{"formula": "the reaction Si2H6* → SiH3SiH2* + H* on Ir(111) precovered with 13.6 F per nm²", "case": "1.03 nm² cell", "xc": "RPBE//rev-vdW-DF2", "remark": "not checked against measurements; an adsorbed state may be short-lived; it may split as it lands", "reaction energy (each species adsorbed separately) [eV]": 0.15}
{"formula": "hydroxylated α-cristobalite SiO₂(101) with 4.9 single silanols per nm²", "case": "reaction O-Mo(NMe2)3* → O-Mo(NMe2)(NMeCH2)* + HNMe2 (hydrogen transfer between ligands; following O-H* + Mo(NMe2)4 → O-Mo(NMe2)3* + HNMe2; the grafted Mo is bonded to one O of the surface), 1.63 nm² cell", "xc": "ωB97M-V//r2SCAN+rVV10", "remark": "not checked against measurements", "reaction energy (to the separated products) [eV]": 1.40, "reaction energy (to the adsorbed products, before desorption) [eV]": 0.30, "desorption energy of the gaseous product [eV]": 1.10}
{"formula": "hydroxylated β-Ga₂O₃(010) surface (5.8 terminal OH nm⁻², 5.8 bridging OH nm⁻²)", "case": "reaction O-H* + Zr(NMe2)4 → O-Zr(NMe2)3* + HNMe2 (first ligand exchange), 1.37 nm² cell", "xc": "rev-vdW-DF2//r2SCAN+rVV10", "remark": "not checked against measurements; other bonds change too", "reaction energy (from the separated reactants to the separated products) [eV]": -1.47, "reaction energy (from the separated reactants to the adsorbed products, before desorption) [eV]": -2.30, "desorption energy of the gaseous product [eV]": 0.84}
{"formula": "CH₂CHCHCH₂O* + O* → CH₂CHCCH₂O* + OH* on Ru(101̄5)", "xc": "optB88-vdW//rev-vdW-DF2", "remark": "not checked against measurements", "reaction energy (each species adsorbed separately) [eV]": 0.46}
{"formula": "bare (110) face of molybdenum", "case": "reaction triazole → C2H3N3* (with its ring open; triazole = 1,2,4-triazole), 1.12 nm² cell", "xc": "RPBE//r2SCAN+rVV10", "remark": "not checked against measurements", "reaction energy (from the separated reactants to the adsorbed products, with the surface annealed) [eV]": -2.60}
{"formula": "bare Ge(100) slab with buckled Ge–Ge dimers in p(2×2) periodicity", "case": "reaction PCl3 → PCl2* + Cl*, 1.28 nm² cell", "xc": "HSE06-D3(BJ)//r2SCAN+rVV10", "remark": "not checked against measurements", "reaction energy (from the separated reactants to the adsorbed products) [eV]": -2.37}
{"formula": "hydrogen-terminated silicon (111) with one Si-H bond per top-layer atom", "case": "etch step (*Si)Si(OH)3 + H2O2(g) → *Si(OH) + Si(OH)4(g) (H2O2 breaking the last Si-Si back bond; once the site has reacted with 2 H2O), 1.15 nm² cell", "xc": "rev-vdW-DF2//r2SCAN+rVV10", "remark": "not checked against measurements; may include the relief of strain in an etched pit", "reaction energy (from the separated reactants to the separated products) [eV]": -4.86}
{"formula": "amorphous HfO₂ surface with an OH density of 6.7 nm⁻²", "case": "reaction C5H13O2Si* + H2O → C5H14O3Si + H* at a full inhibitor layer of trimethoxy(propyl)silane (bound by Si(nPr)(OMe)3 + H* → SiC5H13O2* + CH4O; 2.5 per nm²), 1.19 nm² cell", "xc": "r2SCAN+rVV10", "remark": "this method missed its lab check on layers' densities and losses; one patch of a glass that a learned potential made", "reaction energy (from the separated reactants to the adsorbed products) [eV]": -0.22, "reaction energy (from the separated reactants to the separated products) [eV]": 1.14, "desorption energy of the gaseous product [eV]": 1.36}
{"formula": "AlHI(ads) → AlI(ads) + H(ads) on Al₃Sc(111) with mixed Al/Sc termination", "xc": "r2SCAN+rVV10//rev-vdW-DF2", "remark": "this method puts whole depositions too far uphill", "reaction energy (each species adsorbed separately) [eV]": -0.29}
{"formula": "reaction Ti(N(CH3)2)2(C2H4)Cl* → Ti(N(CH3)2)2Cl* + C2H4* on Al-terminated Al3Ti(110)", "xc": "r2SCAN+rVV10//rev-vdW-DF2", "remark": "this method puts whole depositions too far uphill", "reaction energy (each species adsorbed separately) [eV]": -0.06}
{"formula": "the reaction CH3CHC* → CH2CHC* + H* on Al-terminated γ-TiAl(110)", "xc": "RPBE//rev-vdW-DF2", "remark": "not checked against measurements", "reaction energy (each species adsorbed separately) [eV]": 0.09}
{"formula": "fragmentation Ta(NH₃)Br₄(a) → TaBr₄(a) + NH₃(a) on (101̄1)-oriented ε-TaN with nitrogen termination", "xc": "RPBE//rev-vdW-DF2", "remark": "this method puts whole depositions too far uphill", "reaction energy (each species adsorbed separately) [eV]": -0.91}
{"formula": "loss of one F atom from adsorbed SiClF₃ to the surface, forming SiClF₂* and F*, on Si-terminated TiSi₂ (C54) (111)", "xc": "RPBE//rev-vdW-DF2", "remark": "not checked against measurements", "reaction energy (each species adsorbed separately) [eV]": 0.03}
{"formula": "reaction iPr-dad* → CH3CH(CH3)NCHCHNC(CH3)CH3* + H* on Ni/Si-terminated NiSi(111)", "case": "iPr-dad: 1,4-diisopropyl-1,4-diazabutadiene", "xc": "RPBE//rev-vdW-DF2", "remark": "not checked against measurements; the surface itself rearranges", "reaction energy (each species adsorbed separately) [eV]": 0.18}
{"formula": "surface reaction cyclo[CH(SiCl₃)CHCHCHCH](ads) → cyclo[CH(SiCl₂)CHCHCHCH](ads) + Cl(ads) on CoSi₂(110) with mixed Co/Si termination", "xc": "r2SCAN+rVV10//rev-vdW-DF2", "remark": "not checked against measurements", "reaction energy (each species adsorbed separately) [eV]": -0.94}
{"formula": "otherwise hydrogen-terminated Si(001) 2x1 surface whose outermost substrate layer is Ge", "case": "reaction C2H5* → H* + C2H4(g) (β-hydride elimination; the group's β H atom goes to the Ge atom that bore the alkyl) at the two atoms of one dimer (Ge-C2H5 and Ge-H), 2.36 nm² cell", "xc": "HSE06-D3(BJ)//r2SCAN+rVV10", "remark": "not checked against measurements", "reaction energy (to the separated products) [eV]": 1.64}